According to r²SCAN, tantalum triselenide (TaSe3) [Pnma, #62] has a share of sunlight that a flat surface absorbs of 57 %, a transmittance of daylight through a film 10 nm thick of 58 %, a plasmonic quality −ε1/ε2 at 633 nm of 0.00, a reflectance at 633 nm of 40 % and a contrast of the reflectance between polarisations at 633 nm of 39 points.

According to r²SCAN, Hf2Mn3Ir [R-3m] has a share of sunlight that a flat surface absorbs of 43 %, a transmittance of daylight through a film 10 nm thick of 20 %, a plasmonic quality −ε1/ε2 at 633 nm of 0.00, a reflectance at 633 nm of 54 %, a mean ε2 of the transitions between bands from 800 to 2500 nm of 40.8 and a mean absorption of a small sphere in water from 700 to 1350 nm of 4.5 μm² per μm³.

At the r²SCAN+D4 level, trigonal GST shows a share of sunlight that a flat surface absorbs of 35 %, a plasmonic quality −ε1/ε2 at 633 nm of 0.00, a reflectance at 633 nm of 67 % and a contrast of the reflectance between polarisations at 633 nm of 1 points.

According to r²SCAN+D4, TiSe7 [P21/m, #11] has a share of sunlight that a flat surface absorbs of 54 %, a plasmonic quality −ε1/ε2 at 633 nm of 0.00, a reflectance at 633 nm of 46 % and a contrast of the reflectance between polarisations at 633 nm of 32 points.

According to r²SCAN+rVV10, TiSCl [Pmmn, #59] has a share of sunlight that a flat surface absorbs of 68 %, a transmittance of daylight through a film 10 nm thick of 73 %, a plasmonic quality −ε1/ε2 at 633 nm of 0.00 and a reflectance at 633 nm of 15 %.

According to r²SCAN, FeSi2 [P4/mmm] has a share of sunlight that a flat surface absorbs of 57 %, a transmittance of daylight through a film 10 nm thick of 26 %, a plasmonic quality −ε1/ε2 at 633 nm of 0.00, a reflectance at 633 nm of 44 % and a contrast of the reflectance between polarisations at 633 nm of 18 points.